With optB88-vdW, we obtain for monoclinic ScCl₂Br (#12) a formation energy of -2.5 eV/atom.